{"compound": "polar orthorhombic (Pca21) HfO2", "system": "clamped to the polar phase's (101) plane at +2% biaxial strain, in its own lowest orientation", "method": "HSE06 on r²SCAN+rVV10 geometries", "remark": "not checked against measurements", "energy relative to the polar Pca21 film [meV per formula unit]": 0.0}
{"compound": "PH3 adsorbed on the Si-terminated Mo3Si(110) surface", "method": "rev-vdW-DF2", "zero-point energy change on adsorption [eV]": 0.1, "net Bader charge on the adsorbate [e]": 0.02, "work function change on adsorption (one adsorbate per 1.35 nm²) [eV]": -0.35, "highest harmonic wavenumber of the adsorbate [cm-1]": 2325}
{"compound": "bond scission of adsorbed SiH3SiH2SiH2 that gives SiH3SiH2* and SiH2* on Si-terminated MoSi2(112) with the tetragonal crystal structure", "method": "RPBE//rev-vdW-DF2", "activation barrier from the adsorbed reactant [eV]": 0.72}
{"compound": "NiCp2 adsorbed on Si(100)-(2×1), with one OH and one H on each dimer, and every OH on the same side of the row", "system": "coverage 0.85 × 10¹⁴ cm⁻², molecular state", "method": "r²SCAN+rVV10", "remark": "at best metastable, as a reacted form is lower in r2SCAN+rVV10", "deformation energy of the surface [eV]": 0.05, "deformation energy of the adsorbate [eV]": 0.01, "interaction energy of the deformed adsorbate and surface [eV]": -0.66, "nonlocal dispersion term of the adsorption energy [eV]": -0.40}